Calculated properties

Calculations on CaNbF6 (space group C2/m) with HSE06 yield a theoretical energy band gap of 2.24 eV. With HSE06, we obtain for cerium oxide fluoride (space group P4/nmm, tetragonal) a theoretical energy band gap of 3.88 eV. Calculations on Ra2NiTe3O12 (space group R-3m, rhombohedral) with HSE06 yield a theoretical energy band gap of 2.82 eV. With HSE06, we obtain for Ir2Pt (space group Immm, orthorhombic) a theoretical energy band gap of 0.00 eV. Calculations on CH6BeCl3P (space group Pc, monoclinic) with r2SCAN+rVV10 yield a theoretical energy band gap of 5.81 eV. With HSE06, we obtain for CrNi3As4 (space group P2/m, monoclinic) a theoretical energy band gap of 0.00 eV. Calculations on C12H20Cl2PdS2 (space group P-1, triclinic) with HSE06 yield a theoretical energy band gap of 3.38 eV. Calculations on ZnPdO3 (space group R-3, rhombohedral) with HSE06 yield a theoretical energy band gap of 2.77 eV. With HSE06, we obtain for FrGeF5 (space group Imma, orthorhombic) a theoretical energy band gap of 7.74 eV. With HSE06, we obtain for Na3LiMo2O6 (space group P-1, triclinic) a theoretical energy band gap of 1.86 eV. Calculations on Mg3TiPd2 (space group Fd-3m) with r²SCAN yield a theoretical energy band gap of 0.00 eV. Calculations on Ca2PdPt4Si3 (space group P-4m2, tetragonal) with r²SCAN yield a theoretical energy band gap of 0.00 eV. Calculations on K2FePuO6 (space group Fm-3m, cubic) with HSE06 yield a theoretical energy band gap of 2.55 eV. Calculations on UAl3C3 (space group P63/mmc, hexagonal) with HSE06 yield a theoretical energy band gap of 0.00 eV. With r2SCAN+rVV10, we obtain for C6H8Cl2CuN4 (space group P-1, triclinic) a theoretical energy band gap of 1.40 eV. With r²SCAN, we obtain for Fe2IrAl3 (space group P4/mmm, tetragonal) a theoretical energy band gap of 0.00 eV. With HSE06, we obtain for SrHfF6 (space group P21/c, monoclinic) a theoretical energy band gap of 9.48 eV. Calculations on KTlZn2Cl8 (space group C2/m, monoclinic) with HSE06 yield a theoretical energy band gap of 2.78 eV. Calculations on Ba12MgAg5 (space group Immm, orthorhombic) with r²SCAN yield a theoretical energy band gap of 0.00 eV. With r²SCAN, we obtain for Sr18La2MgRu9O40 (space group C2/m) a theoretical energy band gap of 0.00 eV. Calculations on FrSc(CO3)2 (space group C2/c, monoclinic) with HSE06 yield a theoretical energy band gap of 5.37 eV. Calculations on AgCrTiS4 (space group P21/m, monoclinic) with HSE06 yield a theoretical energy band gap of 0.00 eV. With r2SCAN+U, we obtain for Sr9Ni7O21 (space group R-3c, rhombohedral) a theoretical energy band gap of 1.55 eV. Calculations on Bi3CuS5 (space group C2/m, monoclinic) with HSE06 yield a theoretical energy band gap of 0.73 eV. Calculations on SrCaGaGeN (space group P21/m, monoclinic) with GW (G0W0@HSE06) yield a theoretical energy band gap of 0.83 eV. Calculations on Cu3Ni4ZrO12 (space group Im-3, cubic) with r2SCAN+U yield a theoretical energy band gap of 0.00 eV. Calculations on AgBi2CuO2S2 (space group P-4m2, tetragonal) with HSE06 yield a theoretical energy band gap of 1.40 eV. Calculations on KGdSiS4 (space group P21, monoclinic) with HSE06 yield a theoretical energy band gap of 3.76 eV. With HSE06, we obtain for CeHfTi2O8 (space group I-4, tetragonal) a theoretical energy band gap of 3.51 eV. Calculations on C12H8Cl2CoN4 (space group Fdd2, orthorhombic) with r2SCAN+rVV10 yield a theoretical energy band gap of 1.69 eV. With HSE06, we obtain for rorisite (calcium chlorofluoride) (space group P4/nmm, tetragonal) a theoretical energy band gap of 7.29 eV. With r²SCAN, we obtain for Zr2Cu3Al (space group P63/mmc, hexagonal) a theoretical energy band gap of 0.00 eV.